DFT (LDA) gives AgInSeS in I2<sub>1</sub>2<sub>1</sub>2<sub>1</sub> (remark: doubtful: it includes the strain energy of another functional's geometry) a ΔE<sub>mix</sub> vs. I-42d AgInSe<sub>2</sub> and I-42d AgInS<sub>2</sub> of 2.834 meV atom⁻¹. DFT-PBE predicts that ordered AgInSe<sub>0.5</sub>S<sub>1.5</sub> in C2 has a ΔE<sub>mix</sub> vs. I-42d AgInSe<sub>2</sub> and I-42d AgInS<sub>2</sub> of 2.514 meV atom⁻¹.